Simulation summary

Compound; Symmetry; Case; Functional; B0 [GPa]
LaO₄Pd₂; No. 88; non-spin-polarized; r2SCAN; 155
Sc4Ni2In5; P2/m; -; r2SCAN; 79
HfZn; No. 221; -; r2SCAN+rVV10; 130
LaNi₄Pt; No. 65; -; r2SCAN; 158